* MnNbO4 [C2/m]: HSE06 max. abs. magnetic moment per Mn atom (within atomic spheres) 3.31 μ_B
* Sc5MnPt6 [Immm, no. 71]: r2SCAN average QTAIM charge of Sc 1.69 e, average QTAIM charge of Mn 0.91 e, average QTAIM charge of Pt -1.56 e
* ordered Mg0.5Zn0.5Rh2Al [P4/mmm, no. 123]: r2SCAN hyperbolic bandwidth 0.00 eV, average interband dielectric loss factor ε″ over the 800–2500 nm band 17
* RhZnGe [I4/mmm]: r2SCAN per-atom electron population of the occupied Rh(4d) states 8.5, occupied Rh 4d band center relative to the Fermi level -3.14 eV, per-atom electron population of the occupied Zn(3d) states 10, occupied Zn 3d band center relative to the Fermi level -7.75 eV, per-atom electron population of the occupied Ge(4s) states 1.4, occupied Ge 4s band center relative to the Fermi level -9.46 eV
* SrAcPd2 [Amm2, no. 38]: r2SCAN ΔEf -0.7 eV per atom
* Sc3TiPt4 [I4/mmm, no. 139]: r2SCAN imaginary dielectric function ε2 (interband only) at 3 eV 4.3, imaginary dielectric function ε2 (interband only) at 5 eV 16
* Bi4MnFe3O12 [P1]: r²SCAN+U effective density of states at the valence band edge at 300 K 3.1e+20 cm⁻³, ΔE to next VB (same spin) 0.38 eV, energy offset to the valence-band maximum of the other spin channel 0.44 eV
* Gd5As2O10I [C2/m]: HSE06 calculated band-gap energy 4.0 eV